Compound; Symmetry; Case; Theory; Remark; Result
Si; No. 227; (111) coherent twin boundary, 10×10²⁰ e⁻/cm³ in the conduction band; HSE06 on r2SCAN geometries; "not checked against measurements; the cell has little or no gap"; fault energy per unit area 30.8 mJ/m²
formation of cyclo[C(CH2CH3)CH2CH2CH2CH]* and H* from cyclo[C(CH2CH3)CH2CH2CH2CH2]* on the NiSi(111) facet with Ni/Si termination; -; -; harmonic transition-state theory on RPBE//rev-vdW-DF2; -; "log10 kf(200 °C) in s⁻¹ -1.4; log10 kf(300 °C) in s⁻¹ 1.1; log10 kf(400 °C) in s⁻¹ 2.8; log10 of the reverse rate coefficient in s⁻¹ per surface site at 300 °C, for unit coverages of the reacting species -0.9"
bare W(110) surface; -; "isopropoxodimethylaluminium adsorbed on a full inhibitor layer of bis(dimethylamino)dimethylsilane (bound by SiMe2(NMe2)2 → SiC4H12N* + C2H6N*; 1.3 per nm²), less one molecule per cell,, in-plane cell area 1.48 nm²"; optB88-vdW//r2SCAN+rVV10; not checked against measurements; energy of molecular adsorption, with negative values meaning bound -2.40 eV
amorphous HfO2 with 6.7×10¹⁴ OH/cm²; -; tricarbonyl(2,3-dimethylbutadiene)ruthenium adsorbed, 1.19 nm² periodic slab, gas held at 10 Pa; transition-state theory on r2SCAN+rVV10; "not checked against measurements; one patch of a glass that a learned potential made"; log10 of the fractional coverage of physisorbed or chemisorbed intact molecules in equilibrium with the gas at 250 °C, not counting reactions -4.8
gas-phase dissociation InMeF2 → InMeF + F; -; -; r2SCAN-D4//ωB97X-D3(BJ); not checked against measurements; energy required to break the bond at T = 0 K 4.70 eV
NH2 adsorbed on Ru(0001) with a precoverage of 9.8 NH nm⁻²; -; slab cell with a surface area of 1.02 nm²; RPBE//rev-vdW-DF2; "the same calculation in rev-vdW-DF2 missed its lab check on clean surfaces; the layer rearranges into a higher form than its reference, and a lower one may exist"; "ΔE_form (ref. NH3(g) and H2(g)) 0.78 eV; adsorption energy difference from the bare surface (positive if weaker) 0.97 eV"
gaseous SiF(OH); -; name: fluoro(hydroxo)silicon; ωB97M-V//ωB97X-D3(BJ); -; ground-state spin multiplicity (2S + 1) 1
product complex for the gas-phase abstraction reaction VOCl3 + SiH3 → VOCl2 + SiH3Cl; -; in the doublet electronic state; PW6B95-D3(BJ)//ωB97X-D3(BJ); not checked against measurements; enthalpy change from the free reactants at 298 K -219.0 kJ/mol
B3 AlAs; -; Cl interstitial defect (Cl_i); DD-RSH-CAM; "a lower state may be missing; this method missed its lab check"; "charge-state transition level (+/-) referenced to the VBM 1.18 eV; charge-state transition level (+/-) under the CBM 1.05 eV"
isolated neutral Li–Ag diatomic system; -; lowest potential curve found, separated-atom asymptote set to zero; scalar-relativistic MP2; not checked against measurements; "interaction energy at a separation of 0.35 Å 832.2 eV; interaction energy at a separation of 0.4 Å 583.4 eV; interaction energy at a separation of 0.45 Å 419.5 eV; interaction energy at a separation of 0.5 Å 309.4 eV; interaction energy at a separation of 0.6 Å 179.6 eV; interaction energy at a separation of 0.7 Å 110.2 eV"
m-HfO2 (P21/c) with Zr on 25% of cation sites, arranged so the dopants fill neighbouring cation planes in turn, the planes normal to the polar phase's b axis; -; Hf24Zr8O64 cell at its equilibrium lattice parameters; DFT-PBEsol; not checked against measurements; tr(ε∞)/3 5.04
non-crystalline InGaZnO4 formed by cooling at 3 kelvin per picosecond; -; "In atom (with a share of the trapped electrons; neighbours O at 2.13, 2.23, 2.38 and 2.46 Å; nearest metal Ga at 3.14 Å; 3.99 Å from the defect) at interstitial H (charge -1; as a hydroxyl; nearest metals Zn at 2.4 Å, Ga at 2.5 Å, In at 2.6 Å, In at 2.7 Å and Zn at 3.0 Å)"; LAK ΔSCF on r2SCAN geometries; "not checked against measurements; a learned potential made the glass; it may ionize in a larger cell; metals trap two of the electrons, and in HSE06 such forms are almost never as stable as charge +1; includes a lasting rearrangement of the glass; without the cell's charged background, about 0.2 eV higher per unit of positive charge"; ΔBE(In 3d) relative to the In mean in the defect-free film -0.75 eV
isolated neutral Cd–Hg diatomic system; -; lowest potential curve found, separated-atom asymptote set to zero; scalar-relativistic Hartree-Fock; not checked against measurements; "interaction energy at a separation of 2.6 Å 0.979 eV; interaction energy at a separation of 2.8 Å 0.589 eV; interaction energy at a separation of 3 Å 0.371 eV"
α-Si3N4; -; Pd dopant on a Si site (PdSi), 6c site, 4-fold coordinated by nitrogen, average site–N distance 1.74 Å; DFT-HSE06; "less sure for a partly filled d or f shell; the host's gap may be too narrow"; "charge-state transition level (+/0) referenced to the VBM 0.80 eV; charge-state transition level (+/0) under the CBM 5.33 eV; charge-state transition level (0/-) referenced to the VBM 1.88 eV; charge-state transition level (0/-) under the CBM 4.25 eV; charge-state transition level (-/2-) referenced to the VBM 3.24 eV; charge-state transition level (-/2-) under the CBM 2.89 eV"
gas-phase reaction WF5(OiPr) → WF5 + OiPr; -; -; ωB97M(2)//PBE0-D3(BJ); not checked against measurements; BDE at 298 K 399.7 kJ/mol
decomposition of adsorbed CHCHCCO to adsorbed C2H2 and adsorbed CCO on the Cu(111) surface; -; -; harmonic transition-state theory on rev-vdW-DF2; this method missed its lab check on barriers; "log10 kf(200 °C) in s⁻¹ 0.1; log10 kf(300 °C) in s⁻¹ 2.3; log10 kf(400 °C) in s⁻¹ 3.9; log10 of the reverse rate coefficient in s⁻¹ per surface site at 300 °C, for unit coverages of the reacting species 3.8"
wurtzite GaN with 8.33% Li and 8.33% Ta on the cation sublattice; -; fully relaxed Ga40Li4Ta4N48 supercell, one special quasi-random structure; DFT-HSE06; not checked against measurements; √(C33^D/ρ) 6.81 km/s
wurtzite GaN (10-10) slab model (space group P63mc, 6 cation layers, no substrate); -; 2×1 in-plane cell, uptake of 3 HF per face per 33 Å²; one-shot HSE06 on r2SCAN+rVV10 orbitals and geometries; "not checked against measurements; some molecules are loosely bound and turn easily; sensitive to the arrangement of H"; Δ(E_vac − E_VBM) relative to the bare film (bulk VBM, mean of the two faces) 2.11 eV
H⁻ production by DEA to gas-phase SiH(NH2)3 with Si(NH2)3 as the neutral fragment; -; -; B2GP-PLYP-D3(BJ)//ωB97X-D3(BJ); not checked against measurements; Eth (thermochemical, 0 K) 3.46 eV
2×1 reconstruction of the Si0.5Ge0.5 (100) surface terminated with one hydrogen per dimerized atom; -; reaction Ge-H* + Ge2H6 → Ge-GeH2(GeH3)* + H2, in-plane cell area 1.22 nm²; r2SCAN+rVV10; "this method missed its lab check on barriers; a lower path may exist; one random arrangement of the alloy"; "barrier height measured from the adsorbed state 1.98 eV; ΔETS (vs. separated reactants) 1.61 eV"
interstitial H in amorphous In-Zn oxide (In:Zn = 1:2); -; 156-atom sample no. 5, Fermi level at the conduction band minimum, against ½H2; DD-PBE0; "a learned potential made the glass; the activation energy is too high, to judge by measurements"; E_f + Em (lowest formation energy, long-range migration barrier), q = +1 0.31 eV
isolated neutral Sb–Pt diatomic system; -; lowest potential curve found, separated-atom asymptote set to zero; scalar-relativistic ωB97M-V; "not checked against measurements; lacks spin-orbit coupling, which matters here"; "interaction energy at a separation of 1.2 Å 133.4 eV; interaction energy at a separation of 1.3 Å 85.44 eV; interaction energy at a separation of 1.4 Å 54.19 eV; interaction energy at a separation of 1.5 Å 33.26 eV; interaction energy at a separation of 1.6 Å 19.66 eV; interaction energy at a separation of 1.8 Å 5.170 eV"
gaseous CoCp(CO); -; name: carbonyl(cyclopentadienyl)cobalt; PBE0-D3(BJ)//ωB97X-D3(BJ); the singlet is spin-contaminated, so the true gap is probably about twice this; relative electronic energy of the singlet (triplet = 0) 0.53 eV
gas-phase dissociative electron attachment e⁻ + Mo(CO)3(CNMe) → Mo(CO)2(CNMe)⁻ + CO; -; CNMe: methyl isocyanide; PBE0-D3(BJ)//ωB97X-D3(BJ); not checked against measurements; Eth (thermochemical, 0 K) 0.95 eV
model native oxide of W: a-WO3, 4.1 OH nm⁻²; -; "reaction O-[C3H9Si]* + Hf(NMe2)4 → O-Hf(NMe2)3* + [C3H9Si]NMe2 (Hf(NMe2)4 = tetrakis(dimethylamido)hafnium) at a full inhibitor layer of (dimethylamino)trimethylsilane (bound by SiMe3(NMe2) + H* → SiC3H9* + C2H7N; 2.7 per nm²), less one molecule per cell,, in-plane cell area 1.46 nm²"; r2SCAN+rVV10; "not checked against measurements; from a constrained structure, not a true saddle; one patch of a glass that a learned potential made; the constraint may raise the top"; "ΔETS (vs. separated reactants) 1.35 eV; barrier height measured from the adsorbed state 2.12 eV"
reaction ScI* → Sc* + I* on Al/Sc-terminated Al3Sc(111) precovered with 13.8 Al per nm²; -; slab cell with a surface area of 1.16 nm²; r2SCAN+rVV10//rev-vdW-DF2; this method puts whole depositions too far uphill; energy of reaction with all species adsorbed separately 1.12 eV
monoclinic (P21/c) ZrO2 with Ge on 3.12% of the cation sites and uncompensated vacancies on 1.56% of the O sites; -; stress-free, one quasi-random Zr31GeO63 cell; DFT (LDA); not checked against measurements; "orientationally averaged static dielectric constant, clamped cell 19.7; tr(ε∞)/3 5.36; smallest principal component of the clamped static dielectric tensor 16.5; intermediate principal static dielectric constant at constant strain 20.4; largest principal static εr at constant strain 22.1"
reaction CoCl2(g) + H2O(g) → Co(s) + 1/2 O2(g) + 2 HCl(g); -; -; optB88-vdW//rev-vdW-DF2; this method missed its lab check, putting depositions too far uphill; "electronic energy of reaction 1.11 eV; reaction free energy ΔG(T = 200 °C, pi = 1 bar for each gas) 0.84 eV; reaction free energy ΔG(T = 300 °C, pi = 1 bar for each gas) 0.81 eV; reaction free energy ΔG(T = 400 °C, pi = 1 bar for each gas) 0.79 eV"
cation-deficient wurtzite Zn0.67Mg0.33O with 4.17% of cation sites vacant to compensate Ce on 4.17% of cation sites; -; fully relaxed Zn28Mg16Ce2O48 supercell, one special quasi-random structure; r2SCAN+rVV10; -; "Q_Bader(Zn), mean 1.28 e; Q_Bader(Mg), mean 1.74 e; Q_Bader(Ce), mean 2.31 e; Q_Bader(O), mean -1.42 e"
gaseous InEt(hmds); -; name: (bis(trimethylsilyl)amido)(ethyl)indium; ωB97M-V//ωB97X-D3(BJ); -; "ΔE for cation relaxation from the neutral equilibrium structure -1.21 eV; anion energy change on optimisation from the neutral molecule's geometry -0.60 eV"
Al2O3 on GaN(0001); -; "O atom (bonded to 3 Al at 1.75 to 2.05 Å; 2.9 Å from the defect's centre; 5.1 Å into the amorphous Al2O3 from the interface at the Ga face (0001) of GaN) at an O vacancy (charge 0; 3.6 Å into the amorphous Al2O3 from the interface at the Ga face (0001) of GaN) in a stack"; HSE06 ΔSCF; "atoms' shifts narrowly missed their lab check; one small model of the interface; the glass has partly ordered"; O 1s BE shift (reference: mean peak position inside the amorphous Al2O3, defect absent) -0.83 eV
gas-phase reaction CoCp(CO) + Si(OH)(CH3)(OSiH3)2 → CoH(OSi(CH3)(OSiH3)2)Cp(CO); -; "second reactant: a molecular model of a silanol beside a methyl; surface modeled: a low-k organosilicate"; transition-state theory with Eckart tunneling on PBE0-D3(BJ)//ωB97X-D3(BJ); "not checked against measurements; needs a change of spin, so may be far slower"; "log10 of the HPL rate coefficient (cm³ molecule⁻¹ s⁻¹) on the singlet PES at 100 °C -29.8; log10 of the HPL rate coefficient (cm³ molecule⁻¹ s⁻¹) on the singlet PES at 200 °C -27.4; log10 of the HPL rate coefficient (cm³ molecule⁻¹ s⁻¹) on the singlet PES at 300 °C -25.7; log10 of the HPL rate coefficient (cm³ molecule⁻¹ s⁻¹) on the singlet PES at 400 °C -24.5"